r2SCAN+rVV10 predicts that amorphous As20Sb20Se60 (remark: a learned potential made the glass) has a density of 4.850 g/cm³, a Young's modulus of 17.5 GPa, a mean coordination of 2.47, a mean bond length of 2.538 Å and a formation energy of -0.109 eV/atom.

r2SCAN predicts that Se-Sb-Si glass (11 at.% Sb and 5 at.% Si, balance Se) (remark: a learned potential made the glass) has a static dielectric constant of 10.1.

r2SCAN predicts that Hf27.7Si10.8O30.8N30.8 glass (remark: a learned potential made the glass) has a static dielectric constant of 18.7.

r2SCAN predicts that amorphous Cu71Al18Ti11 (remark: a learned potential made the glass) has a density of 7.168 g/cm³, a mean bond length of 2.616 Å and a formation energy of -0.0793 eV/atom.

r2SCAN with HSE06's shift gives Se-Te-Sb-Ge glass (20 at.% Te, 19 at.% Sb and 14 at.% Ge, balance Se) (remark: a learned potential made the glass; this method failed a lab check: Tauc gap, between like materials) a theoretical Tauc gap of 1.18 eV.

r2SCAN+rVV10 predicts that Ge-Se-Te glass (36 at.% Se and 17 at.% Te, balance Ge) (remark: a learned potential made the glass) has a density of 5.013 g/cm³, a Young's modulus of 27.7 GPa, a mean coordination of 2.93, a mean bond length of 2.573 Å and a formation energy of -0.0710 eV/atom.

r2SCAN with HSE06's shift predicts that Se-Ge-Sb glass (24 at.% Ge and 20 at.% Sb, balance Se) (remark: a learned potential made the glass) has a refractive index at 1550 nm of 3.155.

r2SCAN+D3 gives Te-As-Ge-S glass (27 at.% As, 18 at.% Ge and 9.3 at.% S, balance Te) (remark: a learned potential made the glass) a formation energy of 0.0482 eV/atom.

r2SCAN predicts that Se-S-P glass (27 at.% S and 5 at.% P, balance Se) (remark: a learned potential made the glass) has a static dielectric constant of 6.98.

r2SCAN+rVV10 predicts that silicon boron phosphorus oxide glass (Si0.53B0.32P0.15O1.915) (remark: a learned potential made the glass) has a density of 2.177 g/cm³, a Young's modulus of 54.4 GPa, a mean coordination of the cations of 3.74, a mean bond length of 1.539 Å and a formation energy of -2.72 eV/atom.

r2SCAN+rVV10 predicts that amorphous Hf50Lu50 oxide (remark: a learned potential made the glass) has a density of 9.195 g/cm³, a Young's modulus of 132 GPa, a mean coordination of the cations of 6.16, a mean bond length of 2.169 Å and a formation energy of -3.74 eV/atom.

r2SCAN with HSE06's shift gives Se-S-As-Ge glass (13 at.% S, 9 at.% As and 6 at.% Ge, balance Se) (remark: a learned potential made the glass) a refractive index at 1550 nm of 2.549.

r2SCAN+rVV10 gives Si0.418C0.364N0.218:H glass (45 at.% H, ρ = 2.368 g/cm³) (remark: a learned potential made the glass) a Young's modulus of 153 GPa, a mean bond length of 1.806 Å, a formation energy of -0.198 eV/atom and a pressure of 11 GPa.

r2SCAN+rVV10 gives amorphous Nb50La27Al23 oxide (remark: a learned potential made the glass) a density of 4.902 g/cm³, a Young's modulus of 84.7 GPa, a mean coordination of the cations of 5.88, a mean bond length of 2.126 Å and a formation energy of -3.19 eV/atom.

r2SCAN+rVV10 predicts that S-Te-Ge-As glass (29 at.% Te, 24 at.% Ge and 15 at.% As, balance S) (remark: a learned potential made the glass) has a density of 4.226 g/cm³, a Young's modulus of 21.0 GPa, a mean coordination of 2.62, a mean bond length of 2.440 Å and a formation energy of -0.0826 eV/atom.

r2SCAN with HSE06's shift predicts that Si0.221B0.324N0.456:H glass (32 at.% H, ρ = 2.492 g/cm³) (remark: a learned potential made the glass; this method failed a lab check: refractive index) has a refractive index at 633 nm of 2.177.

r2SCAN with HSE06's shift gives (B0.52Al0.48)2O3 glass (remark: a learned potential made the glass) a theoretical Tauc gap of 6.68 eV and a refractive index at 633 nm of 1.571.

r2SCAN+rVV10 predicts that silicon aluminum yttrium oxide glass (Si0.53Al0.34Y0.13O1.765) (remark: a learned potential made the glass) has a density of 2.887 g/cm³, a Young's modulus of 85.0 GPa, a mean coordination of the cations of 4.41, a mean bond length of 1.809 Å and a formation energy of -3.15 eV/atom.

r2SCAN with HSE06's shift gives amorphous Si63B25Zn12 oxide (remark: a learned potential made the glass) a theoretical Tauc gap of 5.92 eV and a refractive index at 633 nm of 1.499.

r2SCAN+rVV10 predicts that amorphous H46B35C14Si5 at 1.789 g/cm³ (remark: a learned potential made the glass) has a Young's modulus of 110 GPa, a mean coordination of 5.11, a mean bond length of 1.764 Å, a formation energy of 0.0566 eV/atom and a pressure of 8.1 GPa.

r2SCAN predicts that amorphous Sb35As5Se48Te12 (remark: a learned potential made the glass) has a static dielectric constant of 36.8.

r2SCAN+rVV10 gives lead bismuth aluminum tellurium oxide glass (Pb0.46Bi0.2Al0.09Te0.25O1.395) (remark: a learned potential made the glass) a density of 7.360 g/cm³, a Young's modulus of 34.3 GPa, a mean coordination of the cations of 4.40, a mean bond length of 2.229 Å and a formation energy of -1.41 eV/atom.

r2SCAN predicts that Si38.7O29.4N31.9 glass (remark: a learned potential made the glass) has a static dielectric constant of 6.34.

r2SCAN with HSE06's shift predicts that Te-Si-Ge glass (17 at.% Si and 16 at.% Ge, balance Te) (remark: a learned potential made the glass) has a refractive index at 1550 nm of 3.582.